crystal & symmetry & system & experiment & theory & remark & result \\
\hline
YPd2AgGa2 & P-3m1 & - & - & r2SCAN+SOC & - & density of states within about 0.2 eV of the Fermi level 0.413 states/eV per atom \\
ScIrAg6 & Fm-3m & - & - & HSE06 hybrid DFT & doubtful & density of states within about 0.2 eV of the Fermi level 0.369 states/eV per atom \\
TaNbWMo & I4/mmm & -0.5% biaxial strain in the (001) plane & - & DFT (PBEsol) & - & density of states within about 0.2 eV of the Fermi level 0.601 states/eV per atom; energy relative to the unstrained cell 1.208 meV/atom; mean in-plane stress, positive in tension -2.257 GPa \\
LaCuGa & C2/m & - & - & HSE06 hybrid DFT & - & density of states within about 0.2 eV of the Fermi level 0.514 states/eV per atom \\
Ag5Pt & Cmmm & - & - & r2SCAN+rVV10 & - & density of states within about 0.2 eV of the Fermi level 0.248 states/eV per atom \\
CdZnPb2Sb4 & I-4 & - & - & DFT-LDA & - & density of states within about 0.2 eV of the Fermi level 0.092 states/eV per atom \\
Sr2AgAl & Fm-3m & on the lattice of Sr2AgZn & - & r2SCAN-L & - & density of states within about 0.2 eV of the Fermi level 0.831 states/eV per atom; mean Fermi velocity 4.354 10⁵ m/s \\
SrAgSi3 & I4mm & +2.4% biaxial strain in the (110) plane & - & r2SCAN-L & - & density of states within about 0.2 eV of the Fermi level 0.240 states/eV per atom; energy relative to the unstrained cell 7.205 meV/atom; mean in-plane stress, positive in tension 2.550 GPa \\
ZrSn2Se4Te2 & P3m1 & - & - & rVV10 & - & density of states within about 0.2 eV of the Fermi level 0.238 states/eV per atom; shear modulus (Hill average) 13.23 GPa; Young's modulus (Hill average) 34.93 GPa; elastic constant C11 76.98 GPa; elastic constant C12 27.15 GPa; elastic constant C13 18.25 GPa \\
Nb6AlGa & Pm-3 & - & - & r2SCAN meta-GGA & - & density of states within about 0.2 eV of the Fermi level 1.329 states/eV per atom \\
CoCu2In2 & P3m1 & at 16 GPa & - & LDA (VWN) & - & density of states within about 0.2 eV of the Fermi level 0.670 states/eV per atom; largest spin moment on one atom 0.000 μB \\
Ti3SSe3Te2 & P3m1 & - & - & rVV10 & - & density of states within about 0.2 eV of the Fermi level 0.414 states/eV per atom; shear modulus (Hill average) 19.48 GPa; Young's modulus (Hill average) 49.32 GPa; elastic constant C11 93.78 GPa; elastic constant C12 25.64 GPa; elastic constant C13 15.05 GPa \\
Mg3Cu3In & R-3m & - & - & r2SCAN meta-GGA & doubtful & density of states within about 0.2 eV of the Fermi level 0.307 states/eV per atom \\
Al4NPSb2 & Pm & on the lattice of Al4NPAs2 & - & HSE06 hybrid DFT & - & density of states within about 0.2 eV of the Fermi level 0.067 states/eV per atom \\
LaTi2PdIr & I4mm & - & - & DFT-LDA & - & density of states within about 0.2 eV of the Fermi level 0.743 states/eV per atom \\
RuSeF & P3m1 & on the lattice of RuSF & - & DFT-LDA & - & density of states within about 0.2 eV of the Fermi level 0.952 states/eV per atom; mean Fermi velocity 1.274 10⁵ m/s; spin polarisation near the Fermi level -85.68 %; largest spin moment on one atom 0.734 μB \\
Cu3Au-type MnNi3 & - & - & ordered moment = 3.18 μB (powder, for Mn, ordered, W = 0.905, neutron diffraction) & DFT-LDA & - & density of states within about 0.2 eV of the Fermi level 1.338 states/eV per atom; mean Fermi velocity 2.103 10⁵ m/s; spin polarisation near the Fermi level 19.08 %; largest spin moment on one atom 2.895 μB \\
TaNiTi2 & P4/mmm & - & - & mBEEF & - & density of states within about 0.2 eV of the Fermi level 0.791 states/eV per atom; mean Fermi velocity 2.573 10⁵ m/s \\
SrCo2Ge2 & I4/mmm & - & - & PBEsol+SOC & - & density of states within about 0.2 eV of the Fermi level 0.500 states/eV per atom \\
AuIn2 & P4/nmm & - & - & HSE06 hybrid DFT & - & density of states within about 0.2 eV of the Fermi level 0.321 states/eV per atom \\
Ga3AlN2Sb2 & R3m & - & - & r2SCAN meta-GGA & doubtful & density of states within about 0.2 eV of the Fermi level 0.234 states/eV per atom \\
Mg7In & P-6m2 & - & - & BEEF-vdW & - & density of states within about 0.2 eV of the Fermi level 0.416 states/eV per atom \\
PdCuO2 & R-3m & - & - & LAK & - & density of states within about 0.2 eV of the Fermi level 0.788 states/eV per atom; mean Fermi velocity 2.942 10⁵ m/s \\
1T-TaSe2 & P-3m1 & - & - & HSE06+D3(BJ) & - & density of states within about 0.2 eV of the Fermi level 0.374 states/eV per atom; mean Fermi velocity 7.123 10⁵ m/s \\